Computed values

formula	space group	method	result
V2TeSe3	Pm	r2SCAN+rVV10	mean atoms-in-molecules (AIM) charge on V 1.32 e; mean atoms-in-molecules (AIM) charge on Te -0.38 e; mean atoms-in-molecules (AIM) charge on Se -0.76 e
CaY2F8	P4/mmm, tetragonal	r2SCAN with spin–orbit coupling	SOC-induced valence-band spin splitting 0.00 meV; coefficient α of the SOC-induced valence-band spin splitting 0.00 eV Å; spin splitting of the conduction band 0.00 meV; CB spin-splitting coefficient α 0.00 eV Å
Ra6NpO8	Fm-3m, cubic	r2SCAN+U	magnitude of the Np spin magnetic moment with spin-orbit coupling 2.51 μ_B; net spin moment μS from a spin-orbit calculation 2.86 μB per formula unit
clinopyroxene SrCoGe2O6	-	r2SCAN+U	shear modulus 51.3 GPa; modulus of elasticity in tension 133 GPa; Poisson ratio 0.30; mass per unit volume 5.11 g/cm3; incompressibility K 108 GPa; universal anisotropy index (5G_V/GR + KV/KR − 6) 0.12
C13H8Cl4N2	P-1, triclinic	r2SCAN+rVV10	average Bader volume of C 9.8 Å^3; average Bader volume of H 5.8 Å^3; average Bader volume of N 14.8 Å^3; average Bader volume of Cl 30.8 Å^3
ZrTiSbAs	P-6m2, hexagonal	r2SCAN meta-GGA	mean atoms-in-molecules (AIM) charge on Zr 1.54 e; mean atoms-in-molecules (AIM) charge on Ti 1.37 e; mean atoms-in-molecules (AIM) charge on Sb -1.22 e; mean atoms-in-molecules (AIM) charge on As -1.70 e
CaRuRhB2	I-4m2	r2SCAN meta-GGA	formation energy -0.54 eV atom⁻¹
SrMn2Cl6	P-31m	HSE06 hybrid DFT	calculated Eg^dir 5.26 eV